Relaxed structures from a DFT study of Mn substituting for Co at the coincidence interface of Si-terminated CoSi2(111) with Si-terminated 3C-SiC(111)

They can include metastable forms and reference structures, such as a clean host or a free molecule. Learned potentials proposed many of the starting structures, and made any amorphous part.

A slab (C52Co35MnSi124, net moment 3.3 μB), relaxed in r2SCAN with the first 53 atoms held:
212
Lattice="11.2757 0 0 -5.6379 9.765 0 0 0 33.52" pbc="T T F"
Si 0.004 0 13.895
Si 6.061 1.487 14.012
Si 0.769 2.977 14.017
Si 3.901 3.776 14.012
Si 6.963 4.503 14.012
Si -1.332 5.278 14.03
Si 1.738 5.97 14.03
Si -3.438 7.615 14.017
Si -0.395 8.283 14.03
Si 2.681 8.939 14.017
Si 2.999 0.852 14.07
Si 9.044 2.168 14.07
Si 4.882 6.745 14.07
C 9.593 0.386 14.632
C 1.181 1.268 14.632
C -0.994 3.494 14.591
C 2.13 4.197 14.561
C -3.062 5.826 14.561
C 3.115 7.154 14.591
C 6.151 8.112 14.632
C -2.11 8.883 14.591
C 0.944 9.508 14.561
C 4.352 2.074 14.696
C 7.309 2.729 14.696
C 5.264 4.963 14.696
C 0.004 6.51 14.671
Si 5.642 3.255 16.244
Si 0.004 0 16.348
Si -1.45 3.329 16.417
Si 2.08 3.745 16.365
Si -3.429 6.095 16.365
Si 3.485 6.842 16.417
Si -2.024 9.36 16.417
Si 1.361 9.69 16.365
Si 0.004 6.51 16.596
Co 0.56 2.131 16.913
Co 3.724 2.077 16.869
Co 7.621 2.183 16.869
Co 5.58 5.505 16.869
Co -4.067 8.218 16.913
Co 3.518 9.182 16.913
Co -1.726 5.23 17.536
Co 1.977 5.653 17.536
Co -0.24 8.648 17.536
Si 2.005 0.775 17.835
Si 9.608 1.346 17.835
Si 5.312 7.645 17.835
Si 5.624 1.184 17.851
Si 0.259 4.25 17.872
Si 3.857 4.306 17.851
Si 7.444 4.276 17.851
Si -2.081 7.419 17.872
Si 1.834 7.861 17.872
Si 0 -0.001 6.504
Si 3.037 0.752 6.504
Si 6.074 1.502 6.512
Si 9.109 2.252 6.503
Si 0.878 3.01 6.503
Si 3.914 3.759 6.513
Si 6.946 4.509 6.514
Si -1.298 5.26 6.5
Si 1.74 6.007 6.501
Si 4.777 6.758 6.506
Si -3.462 7.508 6.505
Si -0.429 8.264 6.5
Si 2.599 9.009 6.505
C 9.538 0.496 7.092
C 1.301 1.254 7.091
C 4.338 2.002 7.103
C 7.377 2.755 7.103
C -0.861 3.506 7.087
C 2.179 4.26 7.102
C 5.214 5.01 7.108
C -3.026 5.757 7.104
C 0.006 6.51 7.09
C 3.041 7.258 7.092
C 6.081 8.011 7.093
C -2.161 8.764 7.091
C 0.868 9.514 7.103
Si 9.538 0.494 8.994
Si 1.3 1.259 8.994
Si 4.335 2.005 9.007
Si 7.377 2.75 9.007
Si -0.864 3.506 8.991
Si 2.174 4.265 9.006
Si 5.214 5.011 9.01
Si -3.023 5.756 9.007
Si 0.005 6.51 8.994
Si 3.04 7.258 8.994
Si 6.084 8.012 8.995
Si -2.161 8.765 8.994
Si 0.865 9.511 9.006
C 4.766 0.251 9.623
C 7.804 0.992 9.617
C -0.443 1.754 9.595
C 2.599 2.514 9.616
C 5.641 3.255 9.615
C 8.682 3.998 9.622
C 0.434 4.76 9.608
C 3.479 5.516 9.624
C 6.522 6.261 9.618
C -1.725 7.013 9.61
C 1.305 7.757 9.61
C 4.345 8.502 9.596
C -3.891 9.274 9.596
Si 4.756 0.255 11.525
Si 7.801 0.972 11.515
Si -0.453 1.754 11.487
Si 2.584 2.526 11.515
Si 5.642 3.255 11.508
Si 8.683 3.988 11.525
Si 0.425 4.761 11.507
Si 3.487 5.523 11.525
Si 6.54 6.268 11.516
Si -1.722 7.02 11.508
Si 1.308 7.75 11.508
Si 4.352 8.493 11.488
Si -3.887 9.284 11.487
C 0.004 0 12.04
C 3.019 0.794 12.146
C 6.059 1.499 12.123
C 9.085 2.214 12.146
C 0.829 3.007 12.113
C 3.912 3.772 12.123
C 6.954 4.495 12.123
C -1.302 5.266 12.13
C 1.734 6.001 12.13
C 4.822 6.758 12.146
C -3.442 7.547 12.114
C -0.421 8.263 12.131
C 2.625 8.977 12.113
Si 0.162 2.149 19.313
Si 3.756 2.145 19.294
Si 7.552 2.182 19.292
Si 5.617 5.452 19.293
Si -3.854 8.567 19.314
Si 3.708 8.831 19.328
Si 1.878 5.371 19.686
Si -1.917 5.476 19.683
Si 0.048 8.726 19.686
Co 1.942 0.975 20.085
Co 5.68 1.159 20.136
Co 9.477 1.208 20.095
Co 3.793 4.285 20.132
Co 7.464 4.354 20.1
Co 5.521 7.606 20.096
Co -0.039 4.308 20.164
Co 1.921 7.589 20.16
Co -1.899 7.657 20.168
Si 0.008 0.007 20.923
Si 7.592 0.073 20.936
Si 1.906 3.167 20.94
Si 7.433 6.553 20.949
Si 3.806 0.056 20.998
Si 5.636 3.264 20.992
Si 9.358 3.275 21.009
Si 0.003 6.521 21.017
Si 3.769 6.464 20.988
Si 7.503 4.359 22.343
Si 1.895 1.067 22.434
Si 9.434 1.123 22.45
Si 5.648 1.116 22.475
Si 0.008 4.319 22.486
Si 3.771 4.328 22.473
Si -1.896 7.635 22.486
Si 1.883 7.602 22.491
Si 5.621 7.624 22.45
Co 0.015 0.017 23.226
Co 7.545 -0.001 23.209
Co 1.887 3.243 23.223
Co 3.74 6.517 23.247
Co 3.782 0.022 23.264
Co 5.694 3.296 23.308
Co 9.352 3.314 23.313
Co -0.005 6.517 23.29
Co 7.511 6.486 23.263
Si 7.532 2.066 24.019
Si 0.001 2.177 24.035
Si 3.766 2.181 24.041
Si -1.815 5.497 23.986
Si 5.545 5.502 24.019
Si -3.752 8.701 24.033
Si 3.775 8.689 24.031
Si 1.889 5.425 24.052
Si 0.032 8.702 24.054
Mn 7.538 4.369 24.808
Si 0.039 0.029 25.544
Si 7.534 0.023 25.549
Si 1.898 3.256 25.536
Si 3.771 0.03 25.552
Si -1.795 3.249 25.625
Si 5.541 3.208 25.604
Si -0.019 6.508 25.607
Si 3.775 6.518 25.563
Si -3.732 6.609 25.594
Co 3.742 2.174 26.345
Co 7.545 2.243 26.331
Co 5.718 5.428 26.334
Co 1.885 5.461 26.349
Co 3.781 8.701 26.314
Co -0.004 2.196 26.354
Co -3.74 8.671 26.356
Co 0.043 8.679 26.352
Si 9.398 1.049 26.972
Si 1.87 1.085 27.017
Si 5.656 1.075 26.988
Si 0.14 4.313 27.009
Si 3.754 4.374 26.989
Si 1.94 7.63 26.973
Si 5.602 7.627 26.97
Si -1.831 7.747 27.01
Si 7.136 4.124 27.4

A slab (C52Co36Si124, net moment 1 μB), relaxed in r2SCAN with the first 53 atoms held:
212
Lattice="11.2757 0 0 -5.6379 9.765 0 0 0 33.52" pbc="T T F"
Si 0.004 0 13.895
Si 6.061 1.487 14.012
Si 0.769 2.977 14.017
Si 3.901 3.776 14.012
Si 6.963 4.503 14.012
Si -1.332 5.278 14.03
Si 1.738 5.97 14.03
Si -3.438 7.615 14.017
Si -0.395 8.283 14.03
Si 2.681 8.939 14.017
Si 2.999 0.852 14.07
Si 9.044 2.168 14.07
Si 4.882 6.745 14.07
C 9.593 0.386 14.632
C 1.181 1.268 14.632
C -0.994 3.494 14.591
C 2.13 4.197 14.561
C -3.062 5.826 14.561
C 3.115 7.154 14.591
C 6.151 8.112 14.632
C -2.11 8.883 14.591
C 0.944 9.508 14.561
C 4.352 2.074 14.696
C 7.309 2.729 14.696
C 5.264 4.963 14.696
C 0.004 6.51 14.671
Si 5.642 3.255 16.244
Si 0.004 0 16.348
Si -1.45 3.329 16.417
Si 2.08 3.745 16.365
Si -3.429 6.095 16.365
Si 3.485 6.842 16.417
Si -2.024 9.36 16.417
Si 1.361 9.69 16.365
Si 0.004 6.51 16.596
Co 0.56 2.131 16.913
Co 3.724 2.077 16.869
Co 7.621 2.183 16.869
Co 5.58 5.505 16.869
Co -4.067 8.218 16.913
Co 3.518 9.182 16.913
Co -1.726 5.23 17.536
Co 1.977 5.653 17.536
Co -0.24 8.648 17.536
Si 2.005 0.775 17.835
Si 9.608 1.346 17.835
Si 5.312 7.645 17.835
Si 5.624 1.184 17.851
Si 0.259 4.25 17.872
Si 3.857 4.306 17.851
Si 7.444 4.276 17.851
Si -2.081 7.419 17.872
Si 1.834 7.861 17.872
Si 0 -0.001 6.504
Si 3.037 0.752 6.504
Si 6.075 1.502 6.512
Si 9.109 2.252 6.503
Si 0.878 3.01 6.503
Si 3.914 3.759 6.513
Si 6.946 4.51 6.514
Si -1.297 5.26 6.5
Si 1.74 6.007 6.501
Si 4.777 6.759 6.506
Si -3.462 7.508 6.505
Si -0.428 8.264 6.5
Si 2.599 9.009 6.505
C 9.538 0.496 7.092
C 1.301 1.254 7.091
C 4.338 2.002 7.103
C 7.377 2.755 7.103
C -0.861 3.506 7.087
C 2.179 4.26 7.102
C 5.214 5.01 7.108
C -3.026 5.757 7.104
C 0.007 6.51 7.09
C 3.041 7.258 7.092
C 6.081 8.011 7.093
C -2.161 8.764 7.091
C 0.868 9.514 7.103
Si 9.538 0.494 8.994
Si 1.3 1.259 8.994
Si 4.335 2.005 9.007
Si 7.377 2.75 9.007
Si -0.864 3.507 8.991
Si 2.174 4.265 9.006
Si 5.214 5.011 9.01
Si -3.023 5.756 9.007
Si 0.005 6.51 8.994
Si 3.04 7.258 8.994
Si 6.084 8.012 8.995
Si -2.161 8.765 8.994
Si 0.865 9.511 9.006
C 4.766 0.251 9.623
C 7.804 0.992 9.617
C -0.443 1.755 9.595
C 2.599 2.514 9.616
C 5.641 3.255 9.615
C 8.683 3.998 9.622
C 0.434 4.761 9.608
C 3.479 5.516 9.624
C 6.523 6.261 9.618
C -1.725 7.014 9.61
C 1.305 7.757 9.61
C 4.345 8.502 9.597
C -3.891 9.274 9.596
Si 4.756 0.255 11.525
Si 7.801 0.972 11.515
Si -0.453 1.754 11.487
Si 2.584 2.526 11.515
Si 5.642 3.255 11.508
Si 8.683 3.988 11.525
Si 0.425 4.761 11.507
Si 3.487 5.523 11.525
Si 6.54 6.268 11.516
Si -1.722 7.02 11.508
Si 1.308 7.75 11.508
Si 4.352 8.493 11.488
Si -3.887 9.284 11.487
C 0.004 0 12.04
C 3.019 0.794 12.146
C 6.059 1.499 12.123
C 9.085 2.214 12.146
C 0.829 3.007 12.113
C 3.913 3.772 12.123
C 6.954 4.494 12.123
C -1.302 5.266 12.13
C 1.734 6.001 12.13
C 4.822 6.758 12.146
C -3.442 7.547 12.114
C -0.42 8.263 12.131
C 2.625 8.977 12.113
Si 0.168 2.148 19.313
Si 3.763 2.145 19.295
Si 7.559 2.183 19.295
Si 5.625 5.45 19.295
Si -3.848 8.566 19.314
Si 3.713 8.829 19.327
Si 1.891 5.367 19.684
Si -1.9 5.477 19.685
Si 0.058 8.728 19.684
Co 1.949 0.973 20.085
Co 5.687 1.162 20.139
Co 9.485 1.206 20.093
Co 3.805 4.28 20.137
Co 7.48 4.357 20.093
Co 5.528 7.606 20.094
Co -0.024 4.304 20.169
Co 1.929 7.586 20.156
Co -1.89 7.66 20.166
Si 0.016 0.006 20.92
Si 7.599 0.074 20.935
Si 1.917 3.164 20.938
Si 7.442 6.549 20.944
Si 3.815 0.059 20.996
Si 5.658 3.27 20.987
Si 9.362 3.276 21.001
Si 0.012 6.519 21.017
Si 3.779 6.462 20.986
Si 1.905 1.067 22.433
Si 9.439 1.12 22.449
Si 7.521 4.359 22.364
Si 5.664 1.116 22.479
Si 0.022 4.32 22.488
Si 3.786 4.332 22.478
Si -1.882 7.636 22.486
Si 1.889 7.598 22.485
Si 5.63 7.62 22.451
Co 0.026 0.015 23.222
Co 1.9 3.242 23.221
Co 3.748 6.52 23.243
Co 1.917 9.756 23.204
Co 3.793 0.024 23.261
Co 5.719 3.304 23.305
Co 9.36 3.31 23.298
Co 0.004 6.516 23.291
Co 7.523 6.481 23.254
Si -1.824 5.479 23.942
Si 7.544 2.086 24.005
Si 0.01 2.177 24.03
Si 3.786 2.186 24.04
Si 1.901 5.426 24.05
Si 5.573 5.492 24.011
Si -3.74 8.698 24.029
Si 3.786 8.689 24.028
Si 0.043 8.701 24.051
Co 7.6 4.408 24.832
Si 0.048 0.03 25.54
Si 3.783 0.029 25.55
Si 7.542 0.025 25.536
Si 1.908 3.258 25.534
Si -1.801 3.244 25.585
Si 5.571 3.223 25.594
Si -0.016 6.504 25.6
Si 3.784 6.518 25.552
Si -3.74 6.599 25.564
Co 0.001 2.201 26.349
Co 3.75 2.173 26.335
Co 7.558 2.248 26.287
Co 5.725 5.431 26.297
Co 1.894 5.46 26.346
Co 0.052 8.679 26.349
Co 3.788 8.701 26.313
Co -3.73 8.667 26.351
Si 1.875 1.083 27.009
Si 5.671 1.086 26.971
Si 9.404 1.057 26.955
Si 0.135 4.32 26.993
Si 3.773 4.372 26.975
Si 1.946 7.628 26.965
Si 5.614 7.623 26.954
Si -1.824 7.732 26.993
Si 7.229 4.175 27.302

A slab (C52Co35MnSi124, net moment 4.6 μB), relaxed in r2SCAN with the first 53 atoms held:
212
Lattice="11.2757 0 0 -5.6379 9.765 0 0 0 33.52" pbc="T T F"
Si 0.004 0 13.895
Si 6.061 1.487 14.012
Si 0.769 2.977 14.017
Si 3.901 3.776 14.012
Si 6.963 4.503 14.012
Si -1.332 5.278 14.03
Si 1.738 5.97 14.03
Si -3.438 7.615 14.017
Si -0.395 8.283 14.03
Si 2.681 8.939 14.017
Si 2.999 0.852 14.07
Si 9.044 2.168 14.07
Si 4.882 6.745 14.07
C 9.593 0.386 14.632
C 1.181 1.268 14.632
C -0.994 3.494 14.591
C 2.13 4.197 14.561
C -3.062 5.826 14.561
C 3.115 7.154 14.591
C 6.151 8.112 14.632
C -2.11 8.883 14.591
C 0.944 9.508 14.561
C 4.352 2.074 14.696
C 7.309 2.729 14.696
C 5.264 4.963 14.696
C 0.004 6.51 14.671
Si 5.642 3.255 16.244
Si 0.004 0 16.348
Si -1.45 3.329 16.417
Si 2.08 3.745 16.365
Si -3.429 6.095 16.365
Si 3.485 6.842 16.417
Si -2.024 9.36 16.417
Si 1.361 9.69 16.365
Si 0.004 6.51 16.596
Co 0.56 2.131 16.913
Co 3.724 2.077 16.869
Co 7.621 2.183 16.869
Co 5.58 5.505 16.869
Co -4.067 8.218 16.913
Co 3.518 9.182 16.913
Co -1.726 5.23 17.536
Co 1.977 5.653 17.536
Co -0.24 8.648 17.536
Si 2.005 0.775 17.835
Si 9.608 1.346 17.835
Si 5.312 7.645 17.835
Si 5.624 1.184 17.851
Si 0.259 4.25 17.872
Si 3.857 4.306 17.851
Si 7.444 4.276 17.851
Si -2.081 7.419 17.872
Si 1.834 7.861 17.872
Si 0 -0.001 6.504
Si 3.037 0.752 6.504
Si 6.074 1.502 6.512
Si 9.109 2.252 6.503
Si 0.878 3.01 6.503
Si 3.914 3.759 6.513
Si 6.946 4.509 6.514
Si -1.297 5.26 6.5
Si 1.74 6.007 6.501
Si 4.777 6.759 6.506
Si -3.461 7.508 6.505
Si -0.428 8.264 6.5
Si 2.599 9.009 6.505
C 9.538 0.496 7.092
C 1.301 1.254 7.091
C 4.338 2.002 7.103
C 7.377 2.755 7.103
C -0.861 3.506 7.087
C 2.179 4.26 7.102
C 5.214 5.01 7.108
C -3.026 5.757 7.104
C 0.007 6.51 7.09
C 3.041 7.258 7.092
C 6.081 8.011 7.093
C -2.161 8.764 7.091
C 0.868 9.514 7.103
Si 9.539 0.494 8.994
Si 1.3 1.259 8.994
Si 4.335 2.005 9.007
Si 7.377 2.75 9.007
Si -0.864 3.506 8.991
Si 2.174 4.265 9.006
Si 5.214 5.011 9.01
Si -3.023 5.756 9.007
Si 0.005 6.51 8.994
Si 3.04 7.258 8.994
Si 6.085 8.012 8.995
Si -2.161 8.765 8.994
Si 0.865 9.511 9.006
C 4.766 0.251 9.623
C 7.804 0.992 9.617
C -0.443 1.755 9.595
C 2.599 2.514 9.616
C 5.641 3.255 9.615
C 8.682 3.998 9.622
C 0.434 4.76 9.608
C 3.479 5.516 9.624
C 6.522 6.261 9.618
C -1.725 7.013 9.61
C 1.305 7.757 9.61
C 4.345 8.502 9.597
C -3.891 9.274 9.596
Si 4.756 0.255 11.525
Si 7.802 0.972 11.515
Si -0.453 1.753 11.487
Si 2.584 2.526 11.515
Si 5.642 3.255 11.508
Si 8.683 3.988 11.525
Si 0.425 4.761 11.507
Si 3.487 5.523 11.525
Si 6.54 6.268 11.516
Si -1.722 7.02 11.508
Si 1.308 7.75 11.508
Si 4.352 8.493 11.488
Si -3.887 9.284 11.487
C 0.004 0 12.04
C 3.019 0.794 12.146
C 6.059 1.5 12.123
C 9.085 2.214 12.145
C 0.829 3.007 12.113
C 3.913 3.772 12.123
C 6.954 4.494 12.123
C -1.302 5.266 12.13
C 1.734 6.001 12.13
C 4.822 6.758 12.146
C -3.442 7.547 12.114
C -0.42 8.264 12.131
C 2.625 8.977 12.113
Si 0.17 2.139 19.312
Si 3.757 2.14 19.301
Si 7.554 2.184 19.31
Si 5.617 5.45 19.301
Si -3.862 8.557 19.308
Si 3.71 8.835 19.313
Si 1.874 5.367 19.684
Si -1.923 5.472 19.684
Si 0.066 8.713 19.684
Co 1.949 0.959 20.083
Co 5.678 1.141 20.138
Co 9.486 1.202 20.091
Co -0.038 4.298 20.148
Co 3.785 4.283 20.125
Co 7.46 4.357 20.13
Co 1.942 7.582 20.149
Co 5.504 7.608 20.081
Co -1.888 7.663 20.143
Si 0.01 0 20.941
Si 7.599 0.069 20.935
Si 1.902 3.158 20.938
Si 7.432 6.551 20.942
Si 3.811 0.044 21.02
Si 5.643 3.262 20.974
Si 9.339 3.282 21.001
Si 0.005 6.515 21.003
Si 3.775 6.451 20.999
Si 1.896 1.054 22.434
Si 5.615 7.608 22.426
Si 5.647 1.098 22.492
Si 9.443 1.105 22.452
Si 0.004 4.332 22.484
Si 3.769 4.33 22.475
Si 7.512 4.357 22.482
Si -1.879 7.612 22.474
Si 1.903 7.601 22.484
Co 7.551 0.012 23.203
Co 1.882 3.23 23.214
Co -3.768 6.546 23.22
Co 0.004 6.518 23.25
Co -1.878 3.275 23.258
Co 5.644 3.265 23.255
Co 3.767 6.501 23.26
Co -5.609 9.754 23.253
Co -1.873 9.76 23.291
Si 0.001 2.172 24.042
Si 3.765 2.172 24.047
Si 7.531 2.175 24.031
Si 1.879 5.411 24.031
Si 5.644 5.437 24.049
Si 3.771 8.679 24.041
Si -1.878 5.447 24.052
Si -3.745 8.684 24.114
Si 0.033 8.687 24.052
Si 7.537 0.019 25.514
Si 1.888 3.257 25.528
Si -3.755 6.503 25.502
Si 0.022 6.514 25.537
Si 3.757 6.512 25.543
Si -1.864 3.277 25.553
Si 5.645 3.272 25.561
Si -5.621 9.762 25.554
Si -1.868 9.757 25.581
Co 0.003 2.166 26.331
Co 3.78 2.173 26.332
Co 7.527 2.18 26.314
Co 1.889 5.416 26.31
Co 0.047 8.711 26.345
Co 3.756 8.711 26.335
Co 5.673 5.443 26.351
Co -1.899 5.457 26.357
Mn -3.752 8.617 26.783
Si 5.679 1.112 26.977
Si 9.377 1.117 26.974
Si 7.531 4.302 26.986
Si 0.002 4.35 26.982
Si 3.771 4.35 26.98
Si 1.898 7.583 26.978
Si 1.895 1.261 27.101
Si 5.406 7.503 27.148
Si -1.619 7.521 27.15

A slab (C52Co35MnSi124, net moment 4.6 μB), relaxed in r2SCAN with the first 53 atoms held:
212
Lattice="11.2757 0 0 -5.6379 9.765 0 0 0 33.52" pbc="T T F"
Si 0.004 0 13.895
Si 6.061 1.487 14.012
Si 0.769 2.977 14.017
Si 3.901 3.776 14.012
Si 6.963 4.503 14.012
Si -1.332 5.278 14.03
Si 1.738 5.97 14.03
Si -3.438 7.615 14.017
Si -0.395 8.283 14.03
Si 2.681 8.939 14.017
Si 2.999 0.852 14.07
Si 9.044 2.168 14.07
Si 4.882 6.745 14.07
C 9.593 0.386 14.632
C 1.181 1.268 14.632
C -0.994 3.494 14.591
C 2.13 4.197 14.561
C -3.062 5.826 14.561
C 3.115 7.154 14.591
C 6.151 8.112 14.632
C -2.11 8.883 14.591
C 0.944 9.508 14.561
C 4.352 2.074 14.696
C 7.309 2.729 14.696
C 5.264 4.963 14.696
C 0.004 6.51 14.671
Si 5.642 3.255 16.244
Si 0.004 0 16.348
Si -1.45 3.329 16.417
Si 2.08 3.745 16.365
Si -3.429 6.095 16.365
Si 3.485 6.842 16.417
Si -2.024 9.36 16.417
Si 1.361 9.69 16.365
Si 0.004 6.51 16.596
Co 0.56 2.131 16.913
Co 3.724 2.077 16.869
Co 7.621 2.183 16.869
Co 5.58 5.505 16.869
Co -4.067 8.218 16.913
Co 3.518 9.182 16.913
Co -1.726 5.23 17.536
Co 1.977 5.653 17.536
Co -0.24 8.648 17.536
Si 2.005 0.775 17.835
Si 9.608 1.346 17.835
Si 5.312 7.645 17.835
Si 5.624 1.184 17.851
Si 0.259 4.25 17.872
Si 3.857 4.306 17.851
Si 7.444 4.276 17.851
Si -2.081 7.419 17.872
Si 1.834 7.861 17.872
Si 3.037 0.752 6.504
Si 6.074 1.502 6.512
Si 9.109 2.252 6.503
Si 0.878 3.01 6.503
Si 3.914 3.759 6.513
Si 6.946 4.509 6.514
Si -1.298 5.26 6.5
Si 1.74 6.007 6.501
Si 4.777 6.758 6.506
Si -3.462 7.508 6.505
Si -0.429 8.263 6.5
Si 2.599 9.009 6.505
Si -5.638 9.764 6.504
C 9.538 0.496 7.092
C 1.301 1.254 7.091
C 4.338 2.002 7.103
C 7.377 2.755 7.103
C -0.861 3.506 7.087
C 2.179 4.26 7.102
C 5.214 5.01 7.108
C -3.026 5.757 7.104
C 0.006 6.51 7.09
C 3.041 7.257 7.092
C 6.081 8.011 7.093
C -2.161 8.764 7.091
C 0.868 9.514 7.103
Si 9.538 0.494 8.994
Si 1.3 1.259 8.994
Si 4.335 2.005 9.007
Si 7.377 2.75 9.007
Si -0.864 3.506 8.991
Si 2.174 4.265 9.006
Si 5.214 5.011 9.01
Si -3.023 5.756 9.007
Si 0.005 6.51 8.994
Si 3.04 7.258 8.994
Si 6.084 8.012 8.995
Si -2.161 8.765 8.994
Si 0.865 9.511 9.006
C 4.766 0.251 9.623
C 7.804 0.992 9.617
C -0.443 1.754 9.595
C 2.599 2.514 9.616
C 5.641 3.255 9.615
C 8.682 3.998 9.622
C 0.434 4.76 9.608
C 3.479 5.516 9.624
C 6.522 6.261 9.618
C -1.725 7.013 9.61
C 1.305 7.757 9.61
C 4.345 8.502 9.597
C -3.891 9.274 9.596
Si 4.756 0.255 11.525
Si 7.801 0.972 11.515
Si -0.453 1.754 11.487
Si 2.584 2.526 11.515
Si 5.642 3.255 11.508
Si 8.683 3.988 11.525
Si 0.426 4.761 11.507
Si 3.487 5.522 11.525
Si 6.54 6.268 11.516
Si -1.722 7.02 11.508
Si 1.308 7.75 11.508
Si 4.352 8.493 11.488
Si -3.887 9.284 11.487
C 0.004 0 12.04
C 3.019 0.794 12.146
C 6.059 1.499 12.123
C 9.085 2.214 12.145
C 0.829 3.007 12.113
C 3.913 3.772 12.123
C 6.954 4.494 12.123
C -1.302 5.266 12.13
C 1.734 6.001 12.13
C 4.822 6.758 12.146
C -3.442 7.547 12.114
C -0.421 8.263 12.131
C 2.625 8.977 12.113
Si 0.163 2.137 19.314
Si 3.752 2.137 19.295
Si 7.546 2.18 19.302
Si 5.611 5.445 19.302
Si -3.865 8.555 19.313
Si 3.702 8.831 19.315
Si 1.863 5.363 19.685
Si -1.938 5.461 19.686
Si 0.047 8.701 19.687
Co 1.942 0.958 20.081
Co 5.675 1.135 20.124
Co 9.474 1.2 20.085
Co 3.777 4.28 20.119
Co 7.44 4.343 20.136
Co 1.932 7.581 20.15
Co 5.496 7.605 20.083
Co -0.046 4.292 20.154
Co -1.904 7.654 20.166
Si 0.001 -0.001 20.92
Si 7.586 0.064 20.938
Si 1.898 3.157 20.946
Si 7.418 6.539 20.937
Si 3.806 0.044 21.019
Si 5.627 3.25 20.996
Si 9.327 3.278 21
Si 3.765 6.444 20.997
Si -0.006 6.507 21.008
Si 1.889 1.053 22.43
Si 9.417 1.102 22.443
Si 5.61 7.6 22.442
Si 5.648 1.099 22.469
Si -0.002 4.321 22.491
Si 3.759 4.32 22.462
Si 7.488 4.334 22.488
Si -1.883 7.619 22.502
Si 1.89 7.592 22.485
Co 0.005 0 23.221
Co 7.531 0.007 23.216
Co 1.885 3.223 23.225
Co 7.502 6.524 23.209
Co 3.775 0.029 23.289
Co 5.614 3.245 23.287
Co 9.382 3.26 23.258
Co 0.004 6.506 23.254
Co 3.755 6.484 23.257
Si -0.01 2.165 24.039
Si 7.517 2.167 24.048
Si -1.887 5.436 24.046
Si 5.64 5.43 24.049
Si -3.754 8.684 24.039
Si 3.761 8.671 24.011
Si 3.75 2.172 24.127
Si 1.873 5.407 24.056
Si 0.014 8.675 24.057
Si 1.861 3.249 25.511
Si -3.755 6.509 25.52
Si 0.009 6.502 25.548
Si 3.756 6.511 25.543
Si 1.884 9.762 25.529
Si 5.631 9.758 25.525
Si 3.761 0.007 25.576
Si 5.627 3.255 25.581
Si 9.396 3.253 25.552
Co 0.009 2.178 26.339
Co 7.511 2.178 26.336
Co -1.885 5.428 26.334
Co 5.666 5.426 26.341
Co -3.75 8.66 26.329
Co -0.001 8.671 26.348
Co 3.756 8.68 26.288
Co 1.877 5.385 26.361
Mn 3.708 2.201 26.8
Si 9.398 1.08 26.966
Si -0.048 4.357 26.994
Si 7.55 4.353 26.986
Si -1.874 7.563 26.986
Si 1.887 7.581 26.979
Si 5.631 7.601 26.962
Si 1.675 0.935 27.136
Si 5.794 0.989 27.111
Si 3.796 4.596 27.158
